Computed values

[ωB97X-D3(BJ)] gaseous GaBr3⁻, doublet, anion of: gallium tribromide: Hirshfeld charge on the Ga atom = 0.10 e, Hirshfeld charge on each Br atom = -0.37 e, Hirshfeld spin population on the Ga atom = 0.64, Hirshfeld spin population on each Br atom = 0.12
[ωB97X-D3(BJ)] gaseous GaH2(OMe)⁺, doublet, cation of: dihydrido(methoxo)gallium: Hirshfeld charge on the Ga atom = 0.71 e, Hirshfeld charge on each lone H on the central Ga = -0.04 e, Hirshfeld charge on the methoxo ligand = 0.36 e, Hirshfeld spin population on the Ga atom = 0.01, Hirshfeld spin population on each lone H on the central Ga = 0.01, Hirshfeld spin population on the methoxo ligand = 0.96
[ωB97X-D3(BJ)] gaseous GaMe(iPr), name: isopropyl(methyl)gallium: Hirshfeld charge on the Ga atom = 0.29 e, Hirshfeld charge on the methyl ligand = -0.16 e, Hirshfeld charge on the isopropyl ligand = -0.13 e, Hirshfeld spin population on the Ga atom = 0.72, Hirshfeld spin population on the methyl ligand = 0.12, Hirshfeld spin population on the isopropyl ligand = 0.16
[ωB97X-D3(BJ)] gaseous GaMe(NMe2)2⁺, doublet, cation of: bis(dimethylamido)(methyl)gallium: Hirshfeld charge on the Ga atom = 0.60 e, Hirshfeld charge on the methyl ligand = -0.03 e, least positive Hirshfeld charge on one dimethylamido ligand = -0.02 e, most positive Hirshfeld charge on one dimethylamido ligand = 0.45 e, Hirshfeld spin population on the Ga atom = 0.02, Hirshfeld spin population on the methyl ligand = 0.01
[ωB97X-D3(BJ)] gaseous GaMeCl2⁺, doublet, cation of: dichloro(methyl)gallium: Hirshfeld charge on the Ga atom = 0.69 e, Hirshfeld charge on the methyl ligand = 0.32 e, Hirshfeld charge on each Cl atom = -0.01 e, Hirshfeld spin population on the Ga atom = 0.14, Hirshfeld spin population on the methyl ligand = 0.67, Hirshfeld spin population on each Cl atom = 0.09
[ωB97X-D3(BJ)] gaseous GaCl3(OH2)⁻, doublet, in loosely held pieces, anion of: aquatrichlorogallium: Hirshfeld charge on the Ga atom = 0.17 e, least positive Hirshfeld charge on one Cl atom = -0.37 e, most positive Hirshfeld charge on one Cl atom = -0.34 e, Hirshfeld spin population on the Ga atom = 0.69, lowest Hirshfeld spin population on one Cl atom = 0.10, highest Hirshfeld spin population on one Cl atom = 0.11
[ωB97X-D3(BJ)] gaseous Ga(PH3)⁻, triplet, anion of: (phosphine)gallium: Hirshfeld charge on the Ga atom = -0.81 e, Hirshfeld charge on the phosphine ligand = -0.19 e, Hirshfeld spin population on the Ga atom = 1.51, Hirshfeld spin population on the phosphine ligand = 0.48
[ωB97X-D3(BJ)] gaseous GaH3(thf)⁺, doublet, cation of: trihydrido(tetrahydrofuran)gallium: Hirshfeld charge on the Ga atom = 0.54 e, least positive Hirshfeld charge on one lone H on the central Ga = -0.06 e, most positive Hirshfeld charge on one lone H on the central Ga = 0.03 e, Hirshfeld charge on the tetrahydrofuran ligand = 0.46 e, Hirshfeld spin population on the Ga atom = 0.31, lowest Hirshfeld spin population on one lone H on the central Ga = -0.01
[ωB97X-D3(BJ)] gaseous GaF3(thf), name: trifluoro(tetrahydrofuran)gallium: Hirshfeld charge on the Ga atom = 0.62 e, least positive Hirshfeld charge on one F atom = -0.33 e, most positive Hirshfeld charge on one F atom = -0.32 e, Hirshfeld charge on the tetrahydrofuran ligand = 0.35 e
[ωB97X-D3(BJ)] gaseous GaClBr⁺, singlet, cation of: bromochlorogallium: Hirshfeld charge on the Ga atom = 0.82 e, Hirshfeld charge on the Cl atom = 0.04 e, Hirshfeld charge on the Br atom = 0.14 e
[ωB97X-D3(BJ)] gaseous GaCpMe2⁻, doublet, rearranged, anion of: (cyclopentadienyl)dimethylgallium: Hirshfeld charge on the Ga atom = 0.15 e, Hirshfeld spin population on the Ga atom = 0.68
[ωB97X-D3(BJ)] gaseous GaEtCl2⁺, doublet, cation of: dichloro(ethyl)gallium: Hirshfeld charge on the Ga atom = 0.67 e, Hirshfeld charge on the ethyl ligand = 0.40 e, Hirshfeld charge on each Cl atom = -0.03 e, Hirshfeld spin population on the Ga atom = 0.15, Hirshfeld spin population on the ethyl ligand = 0.69, Hirshfeld spin population on each Cl atom = 0.08